monoclinic BiSb5Te9 in Cm, two-dimensional crystal, 1 layer / vdW-DF-cx / electron affinity (EA) 4.31 eV
trigonal Ga3As2Sb in P3m1, (11-20)-oriented surface, 8.2 Å film / r²SCAN / electron affinity (EA) 3.95 eV
rhombohedral SnZnSeTe in R3m, (11-20)-oriented surface, 6.1 Å film / PBEsol / electron affinity (EA) 4.35 eV
GeBiSbTe4 in R3m, sheet, 2 layers / HSE06@PBE (remark: doubtful) / electron affinity (EA) 4.07 eV
SnGeSe2 in P21/m, sheet, 3 layers / rev-vdW-DF2 (remark: doubtful) / electron affinity (EA) 3.73 eV
paracostibite (cobalt antimony sulfide), (001)-oriented surface, 11.5 Å film / PBEsol / electron affinity (EA) 4.64 eV
tetragonal AuPS4 in I-4, (100)-oriented surface, 6.6 Å film / HSEsol / electron affinity (EA) 5.06 eV
tetragonal SnCd2F6 (tin cadmium fluoride) in I4/mmm, (100)-oriented surface, 4.0 Å film / optB88-vdW / electron affinity (EA) 4.47 eV
trigonal ordered In0.5Ga0.5Se0.5Te0.5 in P3m1, two-dimensional crystal, 1 layer / PBE+D3(BJ) (remark: doubtful) / electron affinity (EA) 4.68 eV
CsCl-type cesium bromide, (110)-oriented surface, 18.0 Å film / LDA+SOC / electron affinity (EA) 1.60 eV
SnGeSe4, sheet / PBEsol / electron affinity (EA) 5.52 eV
tetragonal ordered Si0.5Ge0.5O2 in I4_1md, (110)-oriented surface, 8.6 Å film / r²SCAN / electron affinity (EA) 5.13 eV
diamond cubic silicon, (001)-oriented surface, 5.4 Å film, hydrogen-capped / PBE / electron affinity (EA) 3.39 eV
rhombohedral ordered InP0.6As0.4 in R3m, (11-20)-oriented surface, 6.3 Å film / PBEsol / electron affinity (EA) 4.62 eV
monoclinic NiWO4 (nickel tungstate) in P2/c, (001)-oriented surface, 4.9 Å film / PBEsol / electron affinity (EA) 6.03 eV
orthorhombic ordered W0.5Mo0.5Se1.5Te0.5 in Pmn2_1, two-dimensional crystal, 2 layers / r2SCAN+rVV10 (remark: doubtful) / electron affinity (EA) 4.48 eV
CdTeMoO6 in P-421m, sheet, 2 layers / HSE06@PBE / electron affinity (EA) 4.44 eV
MgO in F-43m, (110) surface, 6.5 Å film / PBE / electron affinity (EA) 2.74 eV; vs expt.: MgO (rocksalt, Fm-3m): electron affinity = 0.85 eV (300 K)
tetragonal ordered Sc0.6In0.4N in I4/mmm, (110)-oriented surface, 9.1 Å film / PBEsol / electron affinity (EA) 3.10 eV
HgZnSe2 in P3m1, (11-20) surface, 8.3 Å film / LAK / electron affinity (EA) 4.22 eV
Ga2AlPAs2 in Imm2, (010) surface, 6.0 Å film / HSE06@PBE / electron affinity (EA) 4.65 eV
BiSbSe3, substitutional arsenic impurity at the bismuth site (As(Bi)) in a sheet, 1 in 7 / HSE06@PBE / electron affinity (EA) 4.73 eV
Ta2O5 in Cmmm, (010) surface, 13.0 Å film / BLYP / electron affinity (EA) 4.23 eV; vs expt.: Ta2O5 (phase not stated): electron affinity = 3.2 eV
CrOBr (chromium oxybromide), two-dimensional crystal / HSE06 / electron affinity (EA) 3.96 eV